First-principles data

tetragonal CdNaAs (P4/nmm), compare: structure / RPBE against the same structure relaxed again / DFT-RPBE total energy minus that of the lower structure reported for this attempt 18 meV per atom
monoclinic Ni₃Te₄ (101) surface (C2/m), non-spin-polarized / r2SCAN+rVV10 / electron work function 4.71 eV
orthorhombic silver aluminate (AgAlO₂) (Pna2₁), (110) facet / r²SCAN / surface energy 1.16 J/m2
monoclinic AuBiOF₂ (P2₁/m), non-spin-polarized / r2SCAN+rVV10 / E_f -1.53 eV per atom